First-principles data

A surface Ru atom (bonded to H and 9 Ru; level with the adsorbate-free surface's top heavy atom; one of 2 alike) beside reacted SiH2(NHtBu)2 (split into C8H21N2Si (on Ru) and H (on Ru)) on Ru(0001) (clean surface) (coverage 0.63 per nm²) was studied in r2SCAN on r2SCAN+rVV10 geometries (remark: other products may be lower), where its Ru Bader charge (ground state) equals 0.01 e and its Ru Bader charge (core-hole state, incl. hole charge) equals -0.27 e.